Computed values

ruthenium metal (P6_3/mmc), vacancy-mediated jump of one Nb solute atom into an adjacent vacant Ru site, jump vector (0.33, 0.67, 0.5) in fractional coordinates, jump length 2.64 Å / r2SCAN meta-GGA (remark: not checked against measurements) / saddle-point energy relative to the initial state: 1.00 eV
W5Si3 (I4/mcm), jump of one host W atom into a neighboring W vacancy, 2.87 Å jump with fractional vector 0.15, 0, -0.5, from the 16k W site to an equivalent one / GGA-PBEsol (remark: not checked against measurements) / saddle-point energy relative to the initial state: 3.32 eV